HfZrO4 (Pc), W on Hf's site, net spin 1 μB at charge -3 and 0 μB at charge -4; r²SCAN (remark: one charge would lose its carrier to a band; this method missed its lab check); (4-/3-) charge transition level above the VBM 4.56 eV; (4-/3-) charge transition level below the CBM -0.09 eV
diamond cubic Si (Fd-3m), Pd on Si's site, net spin 0 μB at charge 0 and 1 μB at charge -1; HSE06 (remark: the spin is unsure); (1-/0) charge transition level above the VBM 0.88 eV; (1-/0) charge transition level below the CBM 0.26 eV [measured: Si (Fd-3m): defect level above the valence band 0.34 eV (for Pd, acceptor), defect level below the conduction band 0.22 eV (single crystal, for Pd, acceptor)]
Al<sub>7</sub>BN<sub>8</sub> (Cm), H-for-N substitution, an ordered alloy, on the 2a site with 1 B + 3 Al neighbours at a mean 1.83 Å; G0W0 from r2SCAN + r2SCAN relaxation energies (remark: a charge may not be stable; the carriers may be the host's own; the host's gap may be too narrow; not converged with the cell's size; not checked against measurements); (2-/1-) charge transition level above the VBM 5.18 eV
monoclinic gallium oxide, N interstitial, net spin 0 μB at charge +3 and 1 μB at charge +2, in a metastable form at charge +3; HSE06 (remark: the same atoms are lower as another defect); (2+/3+) charge transition level above the VBM 1.23 eV; (2+/3+) charge transition level below the CBM 2.98 eV
2H-MoS2 (P63/mmc), interstitial W; HSE06 (remark: a lower state may be missing; spin-orbit coupling matters here, and is left out; less sure for a partly filled d or f shell; a charge may not be stable; this method missed its lab check); (1+/2+) charge transition level above the VBM 0.78 eV; (1+/2+) charge transition level below the CBM 0.66 eV; (0/1+) charge transition level above the VBM 0.99 eV; (0/1+) charge transition level below the CBM 0.46 eV; (1-/0) charge transition level above the VBM 1.20 eV; (1-/0) charge transition level below the CBM 0.25 eV
an extra Ru atom in porous organosilicate glass (SiCOH) with two methyl groups to three Si, mean over cells' lowest sites; r²SCAN (remark: not checked against measurements; the glass is a bond-switching model); (1+/2+) charge transition level above the VBM 0.90 eV; (0/1+) charge transition level above the VBM 2.48 eV; (1-/0) charge transition level above the VBM 4.85 eV
substitutional Br on the P site in freestanding single-layer black phosphorus; r2SCAN+rVV10 + spin-orbit coupling (remark: such values missed their lab check); (1-/0) charge transition level above the VBM 1.23 eV; (1-/0) charge transition level below the CBM -0.20 eV; ε(0/-1) vs. vacuum -3.97 eV
N on O's site in amorphous InGaZnO4 (cooled at 3 K/ps), at an O site originally bonded to Ga at 1.85 Å, Zn at 1.96 Å, In at 2.16 Å, In at 2.38 Å; HSE06 (remark: a learned potential made the glass; not checked against measurements, and a related check on crystals missed; one site in one model); (1-/1+) charge transition level above the VBM 1.27 eV
β-silicon nitride, Au interstitial, net spin 1 μB at charge 0 and 0 μB at charge -1; HSE06; (1-/0) charge transition level above the VBM 3.46 eV; (1-/0) charge transition level below the CBM 2.30 eV
h-boron nitride, W interstitial; r2SCAN+rVV10 with HSE06 band edges (remark: a lower state may be missing; spin-orbit coupling matters here, and is left out; less sure for a partly filled d or f shell; the host's gap may be too narrow); (0/1+) charge transition level above the VBM 2.72 eV; (0/1+) charge transition level below the CBM 2.80 eV
hawleyite (cadmium sulfide), Sb-for-Cd substitution; HSE06 + a hydrogenic model with r2SCAN's band mass; (0/1+) charge transition level above the VBM 2.08 eV; (0/1+) charge transition level below the CBM 0.03 eV
monoclinic zirconia, P interstitial; r2SCAN with HSE06 band edges (remark: a lower state may be missing; an unsure finite-size correction; the host's gap may be too narrow); (3+/5+) charge transition level above the VBM 2.44 eV; (3+/5+) charge transition level below the CBM 2.77 eV
Pt_Se point defect in suspended monolayer 2H-MoSe<sub>2</sub>; r2SCAN+rVV10 + spin-orbit coupling (remark: such values missed their lab check); (1-/0) charge transition level above the VBM 1.53 eV; (1-/0) charge transition level below the CBM -0.06 eV; ε(0/-1) vs. vacuum -3.96 eV
wurtzite GaN (P63mc), Ge on N's site, net spin 2 μB at charge +1 and 1 μB at charge 0; r²SCAN (remark: this method missed its lab check); (0/1+) charge transition level above the VBM 0.83 eV; (0/1+) charge transition level below the CBM 1.54 eV
W substituting for S beside an empty S site in the other S sublayer of an unsupported 2H-WS<sub>2</sub> monolayer; rev-vdW-DF2 (remark: its spin or shape changed in this method; such values missed their lab check); (1+/2+) charge transition level above the VBM -0.64 eV; (1+/2+) charge transition level below the CBM 2.50 eV; ε(+2/+1) vs. vacuum -6.57 eV
zinc-blende gallium phosphide (F-43m), Si-for-Ga substitution next to a missing P atom, in its lowest form at each charge; DD-r2SCAN (remark: the pair may not be bound; not checked against measurements); (0/2+) charge transition level above the VBM 0.85 eV; rate of change with pressure of E<sub>T</sub> − E<sub>V</sub> for the (+2/0) level -50 meV/GPa; pressure coefficient of E<sub>C</sub> − ε(+2/0) 32 meV/GPa